reaction Ru(C6H6)(chd)* → Ru(chd)* + C6H6* on Ru(0001) precovered with 7.5 CO per nm², 1.59 nm² cell, chd: 1,3-cyclohexadiene
functional: harmonic transition-state theory on rev-vdW-DF2
remark: this method missed its lab check on clean surfaces' barriers; the path may rise further; any barrier to entering the layer is left out; only an estimate, as no saddle converged; may be too fast, as any rise to the separated fragments isn't counted
log10 γ (reaction probability per gas-phase collision with the surface, no blocking by the layer, 300 °C): 0.0

reaction Ir(MeCp)(chd)* → Ir(cyclo[CH2CHCHCHCHCH])(MeCp)* + H* on Ir(211) precovered with 5.5 H per nm², 1.82 nm² cell, chd: 1,3-cyclohexadiene
functional: harmonic transition-state theory on r2SCAN+rVV10//rev-vdW-DF2
remark: the same calculation in rev-vdW-DF2 missed its lab check on clean surfaces' barriers; may be too fast, as any rise to the separated fragments isn't counted
log10 γ (reaction probability per gas-phase collision with the surface, no blocking by the layer, 300 °C): 0.0

reaction Mo((CH3)3CN)2(N(CH3)2)2* → Mo((CH3)3CN)(N(CH3)2)2* + (CH3)3CN* on Mo(321) precovered with 5.4 CH3 per nm², simulation cell of 1.67 nm² in the surface plane
functional: harmonic transition-state theory on optB88-vdW//rev-vdW-DF2
remark: the same calculation in rev-vdW-DF2 missed its lab check on clean surfaces' barriers; the barrier may be far too high, as the path may not begin at the reactant's lowest pose; the layer rearranges into a higher form than its reference, and a lower one may exist; the search may have missed a lower arrangement of the layer; no saddle was found on the path; may be too fast, as any rise to the separated fragments isn't counted
log10 γ (reaction probability per gas-phase collision with the surface, no blocking by the layer, 300 °C): -3.9

reaction Rh(acac)(cod)* → Rh(cyclo[CH2CH2CHCHCH2CHCHCH])(acac)* + H* on Rh(211) precovered with 11.2 H per nm², 1.78 nm² cell, acac: acetylacetonate, cod: 1,5-cyclooctadiene
functional: harmonic transition-state theory on RPBE//rev-vdW-DF2
remark: any barrier to entering the layer is left out; may be too fast, as any rise to the separated fragments isn't counted
log10 γ (reaction probability per gas-phase collision with the surface, no blocking by the layer, 300 °C): -23.5